{"formula": "monoclinic As₂Se₃", "sg": "P2₁/c, monoclinic", "case": "Moᵢ", "xc": "r²SCAN+rVV10 with HSE06 band edges", "remark": "a lower state may be missing", "highest stable charge [e]": 3, "lowest stable charge [e]": -2}
{"formula": "HfO2", "sg": "Pca21", "case": "interstitial H", "xc": "hybrid DFT (HSE06)", "remark": "a lower state may be missing", "highest stable charge [e]": 1, "lowest stable charge [e]": -1}
{"formula": "4H-SiC", "case": "Ca(Si), at the 2a Wyckoff position with 4 C nearest neighbours, average distance 1.88 Å", "xc": "hybrid DFT (HSE06)", "remark": "a charge may not be stable; a further charge may be stable", "highest stable charge [e]": 1}
{"formula": "C", "sg": "Fd-3m", "case": "Ir on C's site", "xc": "DD-RSH-CAM", "highest stable charge [e]": 1, "lowest stable charge [e]": -1}